L12 MnPt3(111) surface, thickness t = 8.9 Å
functional: PBE
magnetization M: 1.10 μB per atom